scalar-relativistic r²SCAN gives a single gas-phase pair of neutral Cr and Se atoms (lowest-energy spin-unrestricted solution found) a ⟨S²⟩ at 1.2 Å of 12.01, a ⟨S²⟩ at 1.3 Å of 2.03, a ⟨S²⟩ at 1.4 Å of 2.04, a ⟨S²⟩ at 1.5 Å of 6.05, a ⟨S²⟩ at 1.6 Å of 6.07 and a ⟨S²⟩ at 1.8 Å of 6.14. scalar-relativistic r²SCAN predicts that a single gas-phase pair of neutral Ar and Br atoms (lowest-energy spin-unrestricted solution found) has a ⟨S²⟩ at 0.2 Å of 0.75, a ⟨S²⟩ at 0.25 Å of 0.75, a ⟨S²⟩ at 0.3 Å of 0.75, a ⟨S²⟩ at 0.35 Å of 0.75, a ⟨S²⟩ at 0.4 Å of 0.75 and a ⟨S²⟩ at 0.45 Å of 0.75. scalar-relativistic r²SCAN predicts that an isolated pair of neutral H and Ta atoms (lowest electronic state found, spin-unrestricted) has a ⟨S²⟩ at 0.07 Å of 12, a ⟨S²⟩ at 0.1 Å of 12, a ⟨S²⟩ at 0.125 Å of 12, a ⟨S²⟩ at 0.15 Å of 12, a ⟨S²⟩ at 0.2 Å of 12 and a ⟨S²⟩ at 0.25 Å of 12. scalar-relativistic r²SCAN gives a single gas-phase pair of neutral Cs and Re atoms (lowest-energy spin-unrestricted solution found) a ⟨S²⟩ at 1.5 Å of 2.01, a ⟨S²⟩ at 1.6 Å of 2.01, a ⟨S²⟩ at 1.8 Å of 1.01, a ⟨S²⟩ at 2 Å of 1.01, a ⟨S²⟩ at 2.2 Å of 6.05 and a ⟨S²⟩ at 2.4 Å of 6.08. scalar-relativistic r²SCAN predicts that an isolated pair of neutral Se and Cs atoms (lowest electronic state found, spin-unrestricted) has a ⟨S²⟩ at 2.2 Å of 0.76, a ⟨S²⟩ at 2.4 Å of 0.76 and a ⟨S²⟩ at 2.6 Å of 0.76. scalar-relativistic r²SCAN gives an isolated pair of neutral Zn and Os atoms (lowest electronic state found, spin-unrestricted) a ⟨S²⟩ at 1.4 Å of 2.02, a ⟨S²⟩ at 1.5 Å of 2.02, a ⟨S²⟩ at 1.6 Å of 2.02, a ⟨S²⟩ at 1.8 Å of 6.05, a ⟨S²⟩ at 2 Å of 6.06 and a ⟨S²⟩ at 2.2 Å of 6.06. scalar-relativistic r²SCAN predicts that a single gas-phase pair of neutral Si and K atoms (lowest-energy spin-unrestricted solution found) has a ⟨S²⟩ at 0.45 Å of 0.75, a ⟨S²⟩ at 0.5 Å of 0.75, a ⟨S²⟩ at 0.6 Å of 0.75, a ⟨S²⟩ at 0.7 Å of 0.75, a ⟨S²⟩ at 0.8 Å of 3.77 and a ⟨S²⟩ at 0.9 Å of 3.78. scalar-relativistic r²SCAN predicts that an isolated pair of neutral He and Zn atoms (lowest electronic state found, spin-unrestricted) has a ⟨S²⟩ at 2 Å of 0.00, a ⟨S²⟩ at 2.2 Å of 0.00, a ⟨S²⟩ at 2.4 Å of 0.00, a ⟨S²⟩ at 2.6 Å of 0.00, a ⟨S²⟩ at 2.8 Å of 0.00 and a ⟨S²⟩ at 3 Å of 0.00. scalar-relativistic r²SCAN gives an isolated pair of neutral Nb and Lu atoms (lowest electronic state found, spin-unrestricted) a ⟨S²⟩ at 1.4 Å of 1.01, a ⟨S²⟩ at 1.5 Å of 1.01, a ⟨S²⟩ at 1.6 Å of 1.01, a ⟨S²⟩ at 1.8 Å of 1.01, a ⟨S²⟩ at 2 Å of 2.04 and a ⟨S²⟩ at 2.2 Å of 2.09. scalar-relativistic r²SCAN gives an isolated pair of neutral Y and Ru atoms (lowest electronic state found, spin-unrestricted) a ⟨S²⟩ at 0.3 Å of 0.76, a ⟨S²⟩ at 0.35 Å of 0.75, a ⟨S²⟩ at 0.4 Å of 1.76, a ⟨S²⟩ at 0.45 Å of 3.75, a ⟨S²⟩ at 0.5 Å of 0.75 and a ⟨S²⟩ at 0.6 Å of 0.76. scalar-relativistic r²SCAN gives an isolated pair of neutral Be and B atoms (lowest electronic state found, spin-unrestricted) a ⟨S²⟩ at 0.25 Å of 0.76, a ⟨S²⟩ at 0.3 Å of 0.76, a ⟨S²⟩ at 0.35 Å of 0.76, a ⟨S²⟩ at 0.4 Å of 0.76, a ⟨S²⟩ at 0.45 Å of 0.76 and a ⟨S²⟩ at 0.5 Å of 0.76. scalar-relativistic r²SCAN gives an isolated pair of neutral Ne and Kr atoms (lowest electronic state found, spin-unrestricted) a ⟨S²⟩ at 1.6 Å of 0.00, a ⟨S²⟩ at 1.8 Å of 0.00, a ⟨S²⟩ at 2 Å of 0.00, a ⟨S²⟩ at 2.2 Å of 0.00, a ⟨S²⟩ at 2.4 Å of 0.00 and a ⟨S²⟩ at 2.6 Å of 0.00. scalar-relativistic r²SCAN predicts that a single gas-phase pair of neutral Mg and Hf atoms (lowest-energy spin-unrestricted solution found) has a ⟨S²⟩ at 0.6 Å of 2.01, a ⟨S²⟩ at 0.7 Å of 0.00, a ⟨S²⟩ at 0.8 Å of 0.00, a ⟨S²⟩ at 0.9 Å of 0.00, a ⟨S²⟩ at 1 Å of 6.08 and a ⟨S²⟩ at 1.1 Å of 6.13. scalar-relativistic r²SCAN gives an isolated pair of neutral Kr and Tc atoms (lowest electronic state found, spin-unrestricted) a ⟨S²⟩ at 0.3 Å of 0.75, a ⟨S²⟩ at 0.35 Å of 0.75, a ⟨S²⟩ at 0.4 Å of 0.75, a ⟨S²⟩ at 0.45 Å of 0.76, a ⟨S²⟩ at 0.5 Å of 0.76 and a ⟨S²⟩ at 0.6 Å of 0.76. scalar-relativistic r²SCAN predicts that a single gas-phase pair of neutral Xe and Lu atoms (lowest-energy spin-unrestricted solution found) has a ⟨S²⟩ at 0.4 Å of 1.76, a ⟨S²⟩ at 0.45 Å of 1.75, a ⟨S²⟩ at 0.5 Å of 0.75, a ⟨S²⟩ at 0.6 Å of 0.75, a ⟨S²⟩ at 0.7 Å of 0.75 and a ⟨S²⟩ at 0.8 Å of 0.75. scalar-relativistic r²SCAN gives an isolated pair of neutral Mg and Ge atoms (lowest electronic state found, spin-unrestricted) a ⟨S²⟩ at 0.5 Å of 0.00, a ⟨S²⟩ at 0.6 Å of 2.01, a ⟨S²⟩ at 0.7 Å of 0.00, a ⟨S²⟩ at 0.8 Å of 0.00, a ⟨S²⟩ at 0.9 Å of 2.01 and a ⟨S²⟩ at 1 Å of 2.01. scalar-relativistic r²SCAN predicts that a free pair of neutral rhenium atoms (lowest-energy spin-unrestricted solution found) has a ⟨S²⟩ at 1.6 Å of 2.02, a ⟨S²⟩ at 1.8 Å of 2.02 and a ⟨S²⟩ at 2 Å of 2.65. scalar-relativistic r²SCAN predicts that a single gas-phase pair of neutral C and Cd atoms (lowest-energy spin-unrestricted solution found) has a ⟨S²⟩ at 0.15 Å of 2.01, a ⟨S²⟩ at 0.2 Å of 2.01, a ⟨S²⟩ at 0.25 Å of 2.01, a ⟨S²⟩ at 0.3 Å of 2.01, a ⟨S²⟩ at 0.35 Å of 2.01 and a ⟨S²⟩ at 0.4 Å of 2.01. scalar-relativistic r²SCAN predicts that an isolated pair of neutral P and Sc atoms (lowest electronic state found, spin-unrestricted) has a ⟨S²⟩ at 1 Å of 2.00, a ⟨S²⟩ at 1.1 Å of 2.00, a ⟨S²⟩ at 1.2 Å of 2.00, a ⟨S²⟩ at 1.3 Å of 2.00, a ⟨S²⟩ at 1.4 Å of 2.00 and a ⟨S²⟩ at 1.5 Å of 2.01. scalar-relativistic r²SCAN predicts that a single gas-phase pair of neutral Ne and K atoms (lowest-energy spin-unrestricted solution found) has a ⟨S²⟩ at 0.9 Å of 0.75, a ⟨S²⟩ at 1 Å of 0.75, a ⟨S²⟩ at 1.1 Å of 0.75, a ⟨S²⟩ at 1.2 Å of 0.75, a ⟨S²⟩ at 1.3 Å of 0.75 and a ⟨S²⟩ at 1.4 Å of 0.75. scalar-relativistic r²SCAN gives a single gas-phase pair of neutral Ca and V atoms (lowest-energy spin-unrestricted solution found) a ⟨S²⟩ at 1.1 Å of 3.76, a ⟨S²⟩ at 1.2 Å of 3.77, a ⟨S²⟩ at 1.3 Å of 3.78, a ⟨S²⟩ at 1.4 Å of 3.80, a ⟨S²⟩ at 1.5 Å of 8.77 and a ⟨S²⟩ at 1.6 Å of 8.79. scalar-relativistic r²SCAN gives an isolated pair of neutral Kr and Rh atoms (lowest electronic state found, spin-unrestricted) a ⟨S²⟩ at 1.3 Å of 0.75, a ⟨S²⟩ at 1.4 Å of 0.75, a ⟨S²⟩ at 1.5 Å of 0.76, a ⟨S²⟩ at 1.6 Å of 0.76, a ⟨S²⟩ at 1.8 Å of 0.75 and a ⟨S²⟩ at 2 Å of 0.76. scalar-relativistic r²SCAN gives a single gas-phase pair of neutral Mo and W atoms (lowest-energy spin-unrestricted solution found) a ⟨S²⟩ at 0.35 Å of 0.00, a ⟨S²⟩ at 0.4 Å of 2.01, a ⟨S²⟩ at 0.45 Å of 2.01, a ⟨S²⟩ at 0.5 Å of 2.01, a ⟨S²⟩ at 0.6 Å of 2.01 and a ⟨S²⟩ at 0.7 Å of 2.00. scalar-relativistic r²SCAN gives a single gas-phase pair of neutral Te and Ir atoms (lowest-energy spin-unrestricted solution found) a ⟨S²⟩ at 0.4 Å of 0.76, a ⟨S²⟩ at 0.45 Å of 0.75, a ⟨S²⟩ at 0.5 Å of 0.75, a ⟨S²⟩ at 0.6 Å of 1.45, a ⟨S²⟩ at 0.7 Å of 0.76 and a ⟨S²⟩ at 0.8 Å of 0.76. scalar-relativistic r²SCAN predicts that a single gas-phase pair of neutral Sb and Xe atoms (lowest-energy spin-unrestricted solution found) has a ⟨S²⟩ at 2.4 Å of 0.76, a ⟨S²⟩ at 2.6 Å of 0.76, a ⟨S²⟩ at 2.8 Å of 3.75, a ⟨S²⟩ at 3 Å of 3.75, a ⟨S²⟩ at 3.25 Å of 3.75 and a ⟨S²⟩ at 3.5 Å of 3.75. scalar-relativistic r²SCAN predicts that a single gas-phase pair of neutral C and Sc atoms (lowest-energy spin-unrestricted solution found) has a ⟨S²⟩ at 0.8 Å of 0.75, a ⟨S²⟩ at 0.9 Å of 0.75, a ⟨S²⟩ at 1 Å of 0.75, a ⟨S²⟩ at 1.1 Å of 0.75, a ⟨S²⟩ at 1.2 Å of 0.75 and a ⟨S²⟩ at 1.3 Å of 0.75. scalar-relativistic r²SCAN predicts that a single gas-phase pair of neutral Ni and Ag atoms (lowest-energy spin-unrestricted solution found) has a ⟨S²⟩ at 0.3 Å of 0.75, a ⟨S²⟩ at 0.35 Å of 0.76, a ⟨S²⟩ at 0.4 Å of 3.76, a ⟨S²⟩ at 0.45 Å of 0.82, a ⟨S²⟩ at 0.5 Å of 0.76 and a ⟨S²⟩ at 0.6 Å of 0.76. scalar-relativistic r²SCAN gives a single gas-phase pair of neutral Cs and Hf atoms (lowest-energy spin-unrestricted solution found) a ⟨S²⟩ at 0.9 Å of 0.76, a ⟨S²⟩ at 1 Å of 0.76, a ⟨S²⟩ at 1.1 Å of 0.76, a ⟨S²⟩ at 1.2 Å of 0.77, a ⟨S²⟩ at 1.3 Å of 3.77 and a ⟨S²⟩ at 1.4 Å of 8.77. scalar-relativistic r²SCAN gives a single gas-phase pair of neutral H and O atoms (lowest-energy spin-unrestricted solution found) a ⟨S²⟩ at 0.25 Å of 0.75, a ⟨S²⟩ at 0.3 Å of 0.75, a ⟨S²⟩ at 0.35 Å of 0.75, a ⟨S²⟩ at 0.4 Å of 0.75, a ⟨S²⟩ at 0.45 Å of 0.75 and a ⟨S²⟩ at 0.5 Å of 0.75. scalar-relativistic r²SCAN gives a single gas-phase pair of neutral Ba and Bi atoms (lowest-energy spin-unrestricted solution found) a ⟨S²⟩ at 1.5 Å of 0.75, a ⟨S²⟩ at 1.6 Å of 0.75, a ⟨S²⟩ at 1.8 Å of 0.75, a ⟨S²⟩ at 2 Å of 0.75, a ⟨S²⟩ at 2.2 Å of 0.76 and a ⟨S²⟩ at 2.4 Å of 0.76. scalar-relativistic r²SCAN predicts that a single gas-phase pair of neutral O and Se atoms (lowest-energy spin-unrestricted solution found) has a ⟨S²⟩ at 1 Å of 2.01, a ⟨S²⟩ at 1.1 Å of 2.01, a ⟨S²⟩ at 1.2 Å of 2.01, a ⟨S²⟩ at 1.3 Å of 2.01, a ⟨S²⟩ at 1.4 Å of 2.01 and a ⟨S²⟩ at 1.5 Å of 2.01. scalar-relativistic r²SCAN gives an isolated pair of neutral Ru and Ag atoms (lowest electronic state found, spin-unrestricted) a ⟨S²⟩ at 1.4 Å of 3.76, a ⟨S²⟩ at 1.5 Å of 3.76, a ⟨S²⟩ at 1.6 Å of 3.76, a ⟨S²⟩ at 1.8 Å of 3.79, a ⟨S²⟩ at 2 Å of 3.80 and a ⟨S²⟩ at 2.2 Å of 3.80.